Calculated properties

With HSE06, we obtain for Hf6Co4SiGe5 (Cm) a volume of 15.7 Å³ per atom.
Calculations on a (010)-oriented Au3Mg8Sn2 surface (Cmmm, No. 65) (13.7 Å thin film) with r²SCAN yield a work function of 4.49 eV.
Calculations on neutral V_La in a sheet of ClH2La (supercell size: 72 atoms, reference: pure elements) with PBEsol (remark: doubtful: the cell's symmetry or starting geometry may have kept it from a lower structure) yield a formation energy of 8.51 eV.
Calculations on the (100) surface of HfZr5N5 (C2/m) (14.5 Å film) with r²SCAN yield a surface energy of 2.89 J/m².
Calculations on a (110)-oriented film of Ti2ZnZr3 (~9 Å thick, outermost Ti replaced by Hf) with PBEsol yield a work function of 4.07 eV.
With mTASK, we obtain for a (001)-oriented Cl2CsLi surface (P4/nmm, No. 129) (9.4 Å thin film) an ionization energy of 6.29 eV.
Calculations on neutral P_i in Al3AsPSb (C222_1, No. 20) (24-site supercell) with r²SCAN yield a largest shift of a host atom of 1.104 Å.
With HSE06, we obtain for a neutral Pd vacancy (next to 2 Si) in Pd5Si (Cmcm) (36-atom cell) a density of states within about 0.4 eV of the Fermi level of 0.457 states/eV per atom.
Calculations on a (11-20)-oriented AsAuN2V4 surface (P-6m2, No. 187) (7.5 Å thin film) with HSE06 yield a theoretical band gap of 0.00 eV.
Calculations on neutral V_Se in Hg3S2Se2Zn (Pmm2, No. 25) (supercell size: 32 atoms, reference: pure elements) with PBEsol yield a formation energy of 1.52 eV.
With HISS, we obtain for a (001)-oriented MgS8V4 surface (F-43m, No. 216) (14.6 Å thin film) a magnetic moment of 0.46 μB per atom.
Calculations on neutral Mo_Al (next to 4 Al, 2 Mo and 6 Ti) in Al3MoTi4 (Cm, No. 8) (supercell size: 32 atoms, reference: pure elements) with LDA (remark: doubtful: it includes the strain energy of another functional's geometry) yield a formation energy of 0.88 eV.
With r²SCAN, we obtain for AgF4Sb (P4/mmm, No. 123) a theoretical band gap of 2.10 eV.
Calculations on a (100)-oriented zirconium disulfide surface (P2_1/m, No. 11) (14.4 Å thin film) with PBEsol yield an electron affinity of 5.03 eV.
With vdW-DF2, we obtain for Hf_Ca in Ba3Ca (C2/m, No. 12) (1 out of 8) (remark: doubtful: it includes the strain energy of another functional's geometry) a substitution energy of 2.29 eV.
With PBEsol, we obtain for a (110)-oriented HgLiTe2Tl surface (C2/m, No. 12) (8.6 Å thin film) a surface energy of 0.29 J/m².
With N12, we obtain for a neutral Sn vacancy (site 1 of 3) in AuCu2Sn3 (P-3m1) (36-atom cell, from the pure elements) (remark: doubtful: it includes the strain energy of another functional's geometry) a formation energy of 2.03 eV.
Calculations on MnSbTi (P4/nmm, No. 129) with PET-OMat-S (machine-learned potential) yield a lowest optical phonon at the zone centre (negative if imaginary) of 101.7 cm⁻¹.
Calculations on Cl_O (site 3 of 3) in CsNbO8P2 (C2/m, No. 12) (1 out of 24) with optB88-vdW yield a net spin moment of the cell of 1 μB and a largest spin moment on one atom of 0.662 μB.
Calculations on Ti8Nb8Mo15Pb (Immm) with r²SCAN yield a density of states within about 0.4 eV of the Fermi level of 1.021 states/eV per atom.
With rev-vdW-DF2, we obtain for a nanosheet of HfS2Se4Sn2 (C2/m, No. 12) (1L) a theoretical band gap of 0.32 eV.
Calculations on a (001)-oriented PPdSc surface (Pnma, No. 62) (11.2 Å thin film) with r²SCAN yield a mean distance to the nearest neighbour of 2.508 Å, a distance between the film's outermost nuclei of 9.937 Å and a shortest distance between two atoms of 2.421 Å.
With HSE06, we obtain for CuAg3Hg2Si2S8 (P1) a density of 5.252 g/cm³, a mean distance to the nearest neighbour of 2.271 Å, a lattice constant a of 6.537 Å, a lattice constant b of 6.903 Å, a lattice constant c of 7.714 Å and a mean distance from Cu to its 4 nearest neighbours of 2.368 Å.
Calculations on Ta substituting for Zr in Zr2WTiTe8 (P-1) (1 in 6) with optB88-vdW yield a density of states within about 0.4 eV of the Fermi level of 0.528 states/eV per atom.